DFT results

formula & symmetry & method & result \\
\hline
tetragonal GaMo2 & I4/mmm, #139 & r2SCAN & mean Bader effective charge QB of Mo 0.08 e; mean Bader effective charge QB of Ga -0.17 e \\
Hf3Rh & P4/mmm & r2SCAN & mean Bader effective charge QB of Hf 0.61 e; mean Bader effective charge QB of Rh -1.71 e \\
rhombohedral Ag6BaF12 & R-3m, #166 & r2SCAN & mean Bader effective charge QB of Ag 1.08 e; mean Bader effective charge QB of Ba 1.73 e; mean Bader effective charge QB of F -0.68 e \\
Y4Cu3Zn & Pmmm & r2SCAN & mean Bader effective charge QB of Y 1.50 e; mean Bader effective charge QB of Cu -1.53 e; mean Bader effective charge QB of Zn -1.42 e \\
AgTeCl5 & Cc & r²SCAN+rVV10 & mean Bader effective charge QB of Ag 0.63 e; mean Bader effective charge QB of Te 1.82 e; mean Bader effective charge QB of Cl -0.49 e \\
rhombohedral Zr3FeCu2S8 & R-3m, #166 & r2SCAN & mean Bader effective charge QB of Cu 0.62 e; mean Bader effective charge QB of Fe 1.17 e; mean Bader effective charge QB of Zr 2.16 e; mean Bader effective charge QB of S -1.11 e \\
CH5ClNO3PZn & P21/c & r²SCAN+rVV10 & mean Bader effective charge QB of N -1.13 e; mean Bader effective charge QB of H 0.34 e; mean Bader effective charge QB of Zn 1.35 e; mean Bader effective charge QB of C -0.35 e; mean Bader effective charge QB of P 3.70 e; mean Bader effective charge QB of O -1.52 e \\
BaSbF7 & P21/c & r2SCAN & mean Bader effective charge QB of Ba 1.75 e; mean Bader effective charge QB of Sb 3.40 e; mean Bader effective charge QB of F -0.74 e \\
ThGeO4 & I41/a & r2SCAN & mean Bader effective charge QB of Th 2.88 e; mean Bader effective charge QB of Ge 2.49 e; mean Bader effective charge QB of O -1.34 e \\
orthorhombic CrMn2SrF8 & Cmmm, #65 & r²SCAN+U & mean Bader effective charge QB of Sr 1.72 e; mean Bader effective charge QB of Mn 1.65 e; mean Bader effective charge QB of Cr 1.62 e; mean Bader effective charge QB of F -0.83 e \\
Y4RuRh & C2/c & r2SCAN & mean Bader effective charge QB of Y 1.29 e; mean Bader effective charge QB of Ru -2.38 e; mean Bader effective charge QB of Rh -2.77 e \\
BS & R3m & r²SCAN+rVV10 & mean Bader effective charge QB of B 1.12 e; mean Bader effective charge QB of S -1.12 e \\
CsCl-type yttrium antimonide & Pm-3m, #221 & r²SCAN+rVV10 & mean Bader effective charge QB of Y 1.61 e; mean Bader effective charge QB of Sb -1.61 e \\
rhombohedral SnAlAu2 & R-3m, #166 & r2SCAN & mean Bader effective charge QB of Au -1.19 e; mean Bader effective charge QB of Al 1.96 e; mean Bader effective charge QB of Sn 0.42 e \\
orthorhombic Mn4La3BaO12 & Pmm2, #25 & r²SCAN+U & mean Bader effective charge QB of Ba 1.56 e; mean Bader effective charge QB of La 2.17 e; mean Bader effective charge QB of Mn 1.84 e; mean Bader effective charge QB of O -1.29 e \\
tetragonal BaY2F8 (BYF) & P4/mmm, #123 & r2SCAN & mean Bader effective charge QB of Ba 1.75 e; mean Bader effective charge QB of Y 2.42 e; mean Bader effective charge QB of F -0.82 e \\
Pd8Te & I4/mmm & r2SCAN & mean Bader effective charge QB of Pd -0.06 e; mean Bader effective charge QB of Te 0.48 e \\
C18H16BrS8 & P-1 & r²SCAN+rVV10 & mean Bader effective charge QB of C -0.15 e; mean Bader effective charge QB of H 0.07 e; mean Bader effective charge QB of S 0.29 e; mean Bader effective charge QB of Br -0.76 e \\
hexagonal Co6ScGe6 & P-62m, #189 & r2SCAN & mean Bader effective charge QB of Sc 1.57 e; mean Bader effective charge QB of Co -0.19 e; mean Bader effective charge QB of Ge -0.07 e \\
cubic Ca3TlCs4Br12 & Im-3m, #229 & r²SCAN+rVV10 & mean Bader effective charge QB of Cs 0.88 e; mean Bader effective charge QB of Tl 0.93 e; mean Bader effective charge QB of Ca 1.55 e; mean Bader effective charge QB of Br -0.76 e \\
tetragonal NbHfCrO6 & P42nm, #102 & r²SCAN+U & mean Bader effective charge QB of Cr 1.93 e; mean Bader effective charge QB of Hf 2.74 e; mean Bader effective charge QB of Nb 2.91 e; mean Bader effective charge QB of O -1.26 e \\
orthorhombic PtPdYLa & Amm2, #38 & r2SCAN & mean Bader effective charge QB of La 1.42 e; mean Bader effective charge QB of Y 1.71 e; mean Bader effective charge QB of Pd -1.36 e; mean Bader effective charge QB of Pt -1.77 e \\
tetragonal Ga2PdIrSr & P4/nmm, #129 & r2SCAN & mean Bader effective charge QB of Sr 1.42 e; mean Bader effective charge QB of Ir -1.44 e; mean Bader effective charge QB of Pd -0.71 e; mean Bader effective charge QB of Ga 0.37 e \\
hexagonal Zr5La & P-6m2, #187 & r2SCAN & mean Bader effective charge QB of La 0.19 e; mean Bader effective charge QB of Zr 0.00 e \\
monoclinic Ba3B10O17Br2 & C2/c, #15 & r2SCAN & mean Bader effective charge QB of Ba 1.68 e; mean Bader effective charge QB of B 2.44 e; mean Bader effective charge QB of O -1.64 e; mean Bader effective charge QB of Br -0.78 e \\
orthorhombic TmPS & Pnma, #62 & r2SCAN & mean Bader effective charge QB of Tm 1.90 e; mean Bader effective charge QB of P -0.58 e; mean Bader effective charge QB of S -1.32 e \\
orthorhombic Ir3Cr2B5 & Imm2, #44 & r2SCAN & mean Bader effective charge QB of Cr 1.10 e; mean Bader effective charge QB of Ir -0.49 e; mean Bader effective charge QB of B -0.15 e \\
rhombohedral Ir9Sc2Sr & R-3m, #166 & r2SCAN & mean Bader effective charge QB of Sr 1.36 e; mean Bader effective charge QB of Sc 1.72 e; mean Bader effective charge QB of Ir -0.53 e \\
Nb4Rh3Ir & Pmmm & r2SCAN & mean Bader effective charge QB of Nb 1.08 e; mean Bader effective charge QB of Rh -1.01 e; mean Bader effective charge QB of Ir -1.31 e \\
MgNiSi & Pnma & r2SCAN & mean Bader effective charge QB of Mg 1.62 e; mean Bader effective charge QB of Ni -0.95 e; mean Bader effective charge QB of Si -0.67 e \\
tetragonal Cu2NiMn & P4/mmm, #123 & r2SCAN & mean Bader effective charge QB of Mn 0.69 e; mean Bader effective charge QB of Ni -0.29 e; mean Bader effective charge QB of Cu -0.20 e \\
Ti3IrAl2N & Fd-3m & r2SCAN & mean Bader effective charge QB of Ti 1.35 e; mean Bader effective charge QB of Ir -4.40 e; mean Bader effective charge QB of Al 1.13 e; mean Bader effective charge QB of N -1.91 e \\